Calculated properties

Compound, Space group, System, Method, Remark, Result
Ca5Se4Te, I4/m, "(001) biaxial strain, ε = -2%", WC, -, volume per atom 25.7 A^3/atom
Ru4Al3Ge, Pmmm, -, HSE06, -, bulk modulus 234 GPa
NbMoSe3Te, P3m1, -, HSE06+D3(BJ), -, volume per atom 20.5 A^3/atom
Cd4ZnTe5, Imm2, -, Stillinger-Weber (force field), -, bulk modulus 45 GPa
BaIrF6, R-3m, "(11-20) biaxial strain, ε = +0.75%", PBEsol, -, N(E) within ~0.2 eV of E_F 0.935 states/eV per atom; degree of spin polarisation around E_F -98.05 %; largest local magnetic moment (spin contribution) 0.550 Bohr magnetons; strain energy 0.485 meV/atom; average in-plane stress (σ_xx + σ_yy)/2 (tensile > 0) 0.632 GPa
ZrTaSi, P4/nmm, -, SCAN, -, enthalpy of formation -0.74 eV/atom
VIrRh2, P4/mmm, -, LDA, doubtful: it includes the strain energy of another functional's geometry, energy relative to the composition-weighted average of VIr3 and VRh3 in their Pm-3m forms -3.901 meV/atom
NbRu3, Pmm2, on the lattice of MoRu3, HSE06, -, N(E) within ~0.2 eV of E_F 0.872 states/eV per atom; average band velocity magnitude at E_F 4.371 10⁵ m/s
La3Au3SbP2H3, R3, -, revTPSS, doubtful: the gap is so narrow that the bands may be inverted, directional harmonic mean hole mass ⟨1/m_h*⟩⁻¹ 0.267 m_0
Sr3ZnGa3Si2, P-62m, -, rev-vdW-DF2, -, N(E) within ~0.2 eV of E_F 0.335 states/eV per atom
LaVO4, I41/a, -, PET-OMat-S+D3(BJ) (machine-learned potential), -, isotropic average of the lattice thermal conductivity tensor at 300 K 4.902 W/m-K; Tr(κ_L)/3 at 300 K with zero isotopic mass variance 4.905 W/m-K
AgSc4Zr, P4/mmm, -, MACE-MPA-0 (machine-learned potential), -, lowest zone-center optical phonon frequency (negative if imaginary) 64.55 cm-1
ScAlPAs, Cc, -, PBEsol, -, isotropic aggregate V_S 1.809 km s⁻¹; elastic Debye temperature θ_D 212.2 K
FrBiBr6, R-3, "(11-20) biaxial strain, ε = +0.75%", PBE0-1/3+SOC, -, volume per atom 40.6 A^3/atom
Zn4SSeTe2, Amm2, -, PBEsol, -, bulk modulus 59 GPa
CoPtAl5, Cm, -, PBEsol+DMFT, -, computed E_g 0.00 eV